1. AgZn2Ga (P4/mmm): mBEEF electronic DOS in a window of about ±0.2 eV centered on the Fermi energy 0.262 states/eV per atom
2. Hf2TaSe6 (C2/m): rVV10 electronic DOS in a window of about ±0.2 eV centered on the Fermi energy 0.341 states/eV per atom, polycrystalline shear modulus in the Voigt-Reuss-Hill approximation 17.72 GPa, Young's modulus (Voigt–Reuss–Hill average) 45.78 GPa, Poisson's ratio (Hill) 0.292
3. Pd5Ni(110) surface (P4/mmm), 7.7 Å film: r2SCAN electronic DOS in a window of about ±0.2 eV centered on the Fermi energy 1.120 states/eV per atom, spin polarisation near the Fermi level -45.22 %, largest on-site spin moment 1.232 μ_B
4. Sn2Si3C4Ge (Imm2): LDA electronic DOS in a window of about ±0.2 eV centered on the Fermi energy 0.227 states/eV per atom
5. MnSeTe (P3m1), freestanding sheet, 3 layers: rVV10 electronic DOS in a window of about ±0.2 eV centered on the Fermi energy 0.536 states/eV per atom, spin polarisation near the Fermi level 23.01 %, largest on-site spin moment 3.111 μ_B, areal magnetocrystalline anisotropy energy density of the film (easy axis positive) 4.262 mJ/m², orbital magnetic moment of the most magnetic element 0.053 μ_B
6. YScAu2Ga2 (P-3m1), (11-20) surface, 4.4 Å film: HSE06 electronic DOS in a window of about ±0.2 eV centered on the Fermi energy 0.580 states/eV per atom
7. W5As4 (I4/m): rVV10 electronic DOS in a window of about ±0.2 eV centered on the Fermi energy 0.403 states/eV per atom
8. Ce2Pd2Pb(100) surface (P4/mbm), 7.8 Å film: HSE06 electronic DOS in a window of about ±0.2 eV centered on the Fermi energy 1.010 states/eV per atom
9. TaW2S3Se3 (Cm), sheet, 2 layers: r2SCAN+D3(BJ) electronic DOS in a window of about ±0.2 eV centered on the Fermi energy 0.318 states/eV per atom
10. MnFe8(100) surface (I4/mmm), 8.4 Å film: r2SCAN electronic DOS in a window of about ±0.2 eV centered on the Fermi energy 0.709 states/eV per atom, spin polarisation near the Fermi level -22.80 %, largest on-site spin moment 3.132 μ_B
11. WNi3(0001) surface (P6_3/mmc), 8.4 Å film: LDA electronic DOS in a window of about ±0.2 eV centered on the Fermi energy 0.795 states/eV per atom
12. ScZrN2 (P4/mmm): PBEsol electronic DOS in a window of about ±0.2 eV centered on the Fermi energy 0.223 states/eV per atom, avg. Fermi velocity vF 8.884 10⁵ m/s
13. Nb3Ru (Cmcm): optB86b-vdW electronic DOS in a window of about ±0.2 eV centered on the Fermi energy 0.622 states/eV per atom
14. Zr2FeIn, thin (110)-oriented layer, about 9 Å thick (on the ordered crystal's own axes), with Al for the outermost In: r2SCAN electronic DOS in a window of about ±0.2 eV centered on the Fermi energy 0.641 states/eV per atom
15. LaYAuZn (P4mm), (110) surface, 10.2 Å film: vdW-DF-C09 electronic DOS in a window of about ±0.2 eV centered on the Fermi energy 0.958 states/eV per atom
16. ScGaAl, thin (001)-oriented layer, about 8 Å thick (on the ordered crystal's own axes), with Cd for the outermost Ga: mBEEF electronic DOS in a window of about ±0.2 eV centered on the Fermi energy 0.754 states/eV per atom
17. Hf2VC3(110) surface (I4/mmm), 6.7 Å film: r2SCAN electronic DOS in a window of about ±0.2 eV centered on the Fermi energy 0.325 states/eV per atom
18. In5Sn6 (C2/m), (110) surface, 16.2 Å film: PBEsol electronic DOS in a window of about ±0.2 eV centered on the Fermi energy 0.490 states/eV per atom
19. SrAg2Al2(110) surface (P4/nmm), 4.4 Å film: PBEsol (remark: doubtful) electronic DOS in a window of about ±0.2 eV centered on the Fermi energy 0.512 states/eV per atom
20. In5Al (Cmmm): r2SCAN+SOC (remark: doubtful) electronic DOS in a window of about ±0.2 eV centered on the Fermi energy 0.344 states/eV per atom
21. ScNiP (Pnma), (001) surface, 14.0 Å film: WC electronic DOS in a window of about ±0.2 eV centered on the Fermi energy 0.445 states/eV per atom
22. Zr2CoNiSb2(110) surface (I-42d), 6.4 Å film: HISS electronic DOS in a window of about ±0.2 eV centered on the Fermi energy 0.338 states/eV per atom
23. Au4InSnSb2(100) surface (I4/mmm), 5.6 Å film: HSE06 (remark: doubtful) electronic DOS in a window of about ±0.2 eV centered on the Fermi energy 0.469 states/eV per atom
24. Ca3YHf2As6(010) surface (C2/m), 17.8 Å film: MS0 electronic DOS in a window of about ±0.2 eV centered on the Fermi energy 0.317 states/eV per atom